DFT results

[BEEF-vdW] orthorhombic Ca3Ag2Ga [Cmmm]: calculated band gap Eg = 0.00 eV